Calculated properties

BiSb3Se2Te4 (space group Cm, #8), two-dimensional crystal, 1 layer by PBE+D3(BJ) -> mean distance to the nearest neighbour 2.981 Å, height between the outermost atoms 7.152 Å, lattice constant a 4.190 Å, lattice constant b 7.264 Å
(10-11) tellurium-I surface, 12.8 Å film by DFT (PBEsol) -> mean distance to the nearest neighbour 2.885 Å, distance between the film's outermost nuclei 9.560 Å, shortest distance between two atoms 2.815 Å
Al4TaNb3Te16, sheet by DFT (PBEsol) -> mean distance to the nearest neighbour 2.759 Å, height between the outermost atoms 3.531 Å, lattice constant a 13.74 Å, lattice constant b 14.27 Å, mean distance from Nb to its 6 nearest neighbours 2.784 Å, mean distance from Ta to its 6 nearest neighbours 2.777 Å
2H-tantalum disulfide, two-dimensional crystal, 5 layers by PBE+D3(BJ) -> mean distance to the nearest neighbour 2.468 Å, height between the outermost atoms 27.19 Å, mean spacing of the layers 6.012 Å
(10-10) NiAs-type vanadium phosphide surface, 10.7 Å film by DFT (PBEsol) -> mean distance to the nearest neighbour 2.338 Å, distance between the film's outermost nuclei 9.855 Å, shortest distance between two atoms 2.290 Å
(010) NiFeF4 surface (space group Cmmm, #65), 10.1 Å film by DFT (PBEsol) -> mean distance to the nearest neighbour 2.009 Å, distance between the film's outermost nuclei 9.364 Å, shortest distance between two atoms 1.976 Å
delafossite CuYO2 (space group R-3m), (11-20) surface, 5.3 Å film by DFT (PBEsol) -> mean distance to the nearest neighbour 1.891 Å, distance between the film's outermost nuclei 3.277 Å, shortest distance between two atoms 1.792 Å
ordered W0.5Mo0.5S0.5Te1.5 (space group Cm, #8), two-dimensional crystal, 2 layers by PBE+D3(BJ) -> mean distance to the nearest neighbour 2.564 Å, height between the outermost atoms 10.55 Å, mean spacing of the layers 6.777 Å
(010) ordered Hf0.5Zr0.5O2 surface (space group Cmmm, #65), 10.4 Å film by DFT (PBE) -> mean distance to the nearest neighbour 2.037 Å, distance between the film's outermost nuclei 9.529 Å, shortest distance between two atoms 1.987 Å
ilmenite (FeTiO3), (10-11) face, 8.3 Å film by DFT (r2SCAN) -> mean distance to the nearest neighbour 1.866 Å, distance between the film's outermost nuclei 7.692 Å, shortest distance between two atoms 1.767 Å
MgTiO3 (magnesium titanate), film with its surfaces parallel to the (0001) planes, about 9 Å thick, with Sr for the outermost Mg by DFT (PBEsol) -> mean distance to the nearest neighbour 1.939 Å, height between the outermost atoms 8.246 Å, distance from a replaced site to the nearest atom of the rest of the film 2.323 Å
CoNiSi4 (space group R-3m), (11-20) surface, 5.6 Å film by DFT-LDA -> mean distance to the nearest neighbour 2.270 Å, distance between the film's outermost nuclei 3.800 Å, shortest distance between two atoms 2.249 Å
Cu2O (space group Pn-3m), (111) surface, 9.8 Å film by DFT (PBEsol) -> mean distance to the nearest neighbour 1.829 Å, distance between the film's outermost nuclei 8.679 Å, shortest distance between two atoms 1.806 Å
GeO2 (germanium dioxide), film with its surfaces parallel to the (001) planes, about 7 Å thick, with Hf for the outermost Ge by DFT (PBE) -> mean distance to the nearest neighbour 1.903 Å, height between the outermost atoms 5.979 Å, distance from a replaced site to the nearest atom of the rest of the film 1.957 Å
(100) Zr2N surface (space group P42/mnm, #136), 10.7 Å film by DFT (PBEsol) -> mean distance to the nearest neighbour 2.222 Å, distance between the film's outermost nuclei 9.667 Å, shortest distance between two atoms 2.127 Å
Sb2Se3 (space group Pnma), sheet, 2 layers by PBE+D3(BJ) -> mean distance to the nearest neighbour 2.674 Å, height between the outermost atoms 11.23 Å, mean spacing of the layers 5.966 Å